First-principles data

r2SCAN ΔSCF on r2SCAN+rVV10 geometries gives a surface Mo atom (bonded to 10 Mo, and to Si of the adsorbate; 0.1 Å above the adsorbate-free surface's top heavy atom; one of 3 alike) beside intact adsorbed SiH2 on clean Mo(110) surface (coverage 0.89 × 10¹⁴ cm⁻²) (remark: its lab check passed, but had no case like this; at best metastable, as a reacted form is lower) a binding energy of the Mo 3d5/2 photoemission line (zero at the Fermi level, calibrated using one measured line) of 227.75 eV, a Mo 3d5/2 binding energy shift relative to the substrate peak of -0.14 eV, a Mo 3d5/2 XPS shift due to initial-state effects, measured from the substrate's own peak of -0.03 eV and a final-state (screening) contribution to the Mo 3d5/2 binding energy shift from the substrate line of -0.11 eV.